Experiment gives CoAl (Pm-3m) a Young's modulus of 300 GPa. CoAl in P213 was studied in r2SCAN meta-GGA, where its shear modulus equals 94 GPa and its Young's modulus equals 231 GPa.
InYTe2 in P63/mmc was studied in r2SCAN+rVV10, where its energy of formation equals -1.1 eV per atom.